First-principles data

Task: estimate the r2SCAN+rVV10 result for ZrScCa₂Sb₄ (P2/m).
Answer: unsigned quadrupole coupling constant (QCC) of Zr 6.42 MHz and highest Zr NQR frequency 1.71 MHz